r2SCAN+rVV10 predicts that a surface Si atom (bonded to 3 N, and to N of the adsorbate; 0.2 Å above the adsorbate-free surface's top heavy atom) beside intact adsorbed aniline on pristine β-Si<sub>3</sub>N<sub>4</sub>(10-10) (surface coverage 0.76 nm⁻²) (remark: at best metastable, as a reacted form is lower; a bond of the surface opens) has a smallest bond length d(Si–N) of 1.66 angstrom, a maximum bond distance r<sub>max</sub>(Si–N) of 1.69 angstrom and a d(Si–N_ads) of 1.94 angstrom.